First-principles data

With SG4, we obtain for monoclinic BiAs3Te3 [#8] an energy of mixing ΔE_mix (reference states: Bi4Te3 and As4Te3, both in space group R-3m) of 17.13 meV atom⁻¹.